DFT-LDA predicts that a neutral Mn-on-Si antisite in YMn4Si2 (Cmmm) (28-atom cell) has a density of states within about 0.4 eV of the Fermi level of 0.787 states/eV per atom. MS0 gives Al2Si2O7 (P2_1/c) an electron effective mass of 0.43 electron masses.